Q: What does DFT-r2SCAN give for tetragonal GaHf8N4 (I4/m) (on the lattice of Ti8GaN4)?
A: The theoretical energy gap is 0.00 eV.

Q: What does HSE06+D3(BJ) give for monoclinic SnTi2ZrTe8 (P2)?
A: The theoretical energy gap is 0.00 eV.

Q: What does DFT-r2SCAN give for cubic Al3Np (Pm-3m) (+4.5% uniaxial strain along [110], other dimensions held) (remark: not the ground state)?
A: The theoretical energy gap is 0.00 eV.

Q: What does DFT-r2SCAN give for TiNi5 (Cmmm) (+1.5% biaxial strain in the (001) plane)?
A: The theoretical energy gap is 0.00 eV.